SnO2:H (P42/mnm, 1.04% of O sites, [H] = 5.7×10²⁰ cm⁻³), neutral dopants arranged periodically, fixed undoped r2SCAN cell, without spin-orbit interaction by LAK on r2SCAN geometries (remark: not checked against measurements) => penetration of the Fermi level into the rigid conduction band of the undoped host filled with as many electrons 0.861 eV, density of states at the Fermi energy for a rigid-band model of the pristine host with equal electron density 1.2e+21 per eV per cm³
glassy InGaZnO4, Zn atom (bonded to 4 O; 3.17 Å from the defect) at interstitial H (charge -1; as a hydroxyl; nearest metals Zn at 2.3 Å, Zn at 2.5 Å, Ga at 2.6 Å, Zn at 2.6 Å and Ga at 2.7 Å) by r2SCAN (remark: such values missed their lab check; a learned potential made the glass; metals trap two of the electrons, and in HSE06 such forms are almost never as stable as charge +1) => QCC C_Q for Zn-67 21.8 MHz, EFG asymmetry parameter η 0.58